Calculated properties

compound	symmetry	case	method	result
yttrium scandium aluminum nitride (YScAlN3)	P3m1, no. 156	+0.8% uniaxial strain along [1-100]	rev-vdW-DF2	average volume per atom 11 Å³/atom
LaAuZn	P-6m2	-	HSE06	E_form -0.7 eV/atom